Computed values

Formula  System  Functional  Remark  Average distance from Mg to its bonded neighbors [Å]  Mg-site ECoN  Average distance from Zn to its bonded neighbors [Å]  Zn-site ECoN
wurtzite MgO with 1 Zn for Mg in 16 formula units  stress-free, space group Amm2  r2SCAN+rVV10  not checked against measurements; the wurtzite cell's phonons weren't tested  2.032  4.9  2.054  4.9